| formula | symmetry | case | functional | remark | result |
|---|---|---|---|---|---|
| hexagonal La2O3 | P-3m1 | Ge on La's site next to a vacancy of O, charge 0, spin 1/2, on the O site with 4 La at a mean 2.39 Å, about Cs symmetry, nucleus: La with 7 O at 2.34 to 2.94 Å, 3.89 Å from the atom with the most spin, mean of 2 alike | PBEsol on HSE06 geometries | this charge is never the stable one; the isotropic part lacks core polarization | isotropic hyperfine constant a_iso of ¹³⁹La 9.28 MHz; anisotropic HF constant b of ¹³⁹La (defined by A∥ = a + 2b) 2.42 MHz |
| Si vacancy near the Si3N4/Si(001) interface | - | 5.4 Å into Si from interface 1, 4-fold Si-coordinated site | TASK | one site in one model; the same calculation in HSE06 missed its lab check | 0/-1 trap level above the silicon valence band edge 0.82 eV; -1/-2 trap level above the silicon valence band edge 0.99 eV |